Calculated properties

AlBiO₃ (space group C2/m, #12) by DD-RSH-CAM -> calculated energy gap 4.39 eV
Pt₄NiCu₅ (space group P4/mmm, #123) by DFT (r2SCAN) -> optical reflectance for 589 nm light 65.18 %, n(589 nm) 2.114, extinction coefficient at 589 nm 3.820, n(193 nm) 1.305, extinction coefficient at 193 nm 1.674
MnCu₃Zn₄ (space group P4/mmm, #123), +1.5% biaxial strain parallel to (100), zero out-of-plane strain by DFT-PBEsol -> calculated energy gap 0.00 eV
NaZn₄As₃ (space group P4/mmm, #123) by DFT-PBEsol (remark: doubtful: the gap is so narrow that the bands may be crossed or inverted) -> calculated energy gap 0.06 eV
MnCoLi2 (space group P4/mmm) by rVV10 -> calculated energy gap 0.00 eV
ScNi₂Si₃ (space group I4/mmm, #139) by PET-OMat-S (machine-learned potential) -> ΔH_f -0.67 eV/atom
magnesium dichloride, nanosheet by DFT (r2SCAN) -> electron effective mass 0.40 m0
Co₉ZnGa₂ (space group P4/mmm, #123), (001)-plane biaxial strain: -4.5% by CHGNet 0.3.0 (machine-learned potential) -> average volume per atom 11.1 Å^3/atom
GdAg₃Si₂ (space group Imma, #74) by PBE+U -> lattice parameter along the a axis 8.431 angstrom, lattice constant b 9.832 angstrom, lattice parameter c 5.563 angstrom
V₃Nb₅ (space group P4/mmm, #123) by PET-OMat-S (machine-learned potential) (remark: without LO-TO splitting) -> highest-frequency Γ mode without LO–TO splitting 234 cm-1
Sc2Ni2Zn (space group Immm) by PBEsol+DMFT -> largest paramagnetic-state d-shell local moment at long times 0.020 Bohr magnetons, maximum equal-time d-shell moment 0.987 Bohr magnetons, quasiparticle mass enhancement 1.081
Cd₃MgS₃Se (space group Amm2, #38) by r2SCANh -> calculated smallest valence-to-conduction band gap at the same k-point 2.294 eV, median of the optical transition energies 6.891 eV
Zn₄SnS₅ (space group R-3m, #166) by vdW-DF-C09 -> ΔH_f -0.72 eV/atom
BaCaMg₄Sb₄ (space group Cmmm, #65), fixed BaCaMg₄Bi₄ cell by hybrid DFT (HSE06) -> calculated energy gap 0.74 eV
CaSF (space group C2/m, #12) by DFT-PBEsol -> G_Hill 18.03 GPa, VRH-averaged elastic modulus E 48.49 GPa, Poisson's ratio (Voigt–Reuss–Hill average) 0.344, v_L (polycrystal) 5.236 km/s, transverse elastic wave velocity in the polycrystal 2.551 km/s
WMo₃S₂Se₆ (space group P3m1, #156) by rev-vdW-DF2 -> median of the optical transition energies 3.652 eV